Calculated properties

formula  space group  system  theory  result
ErIrGe₂  Immm  (100) surface, top layer ErIrGe₂, then ErIrGe₂  DFT (r2SCAN)  work function 4.36 eV
Fe₇Pt  Im-3m  (211) surface, top layer half a layer of Fe, then Fe₃Pt  DFT (r2SCAN)  surface energy 2.60 J/m²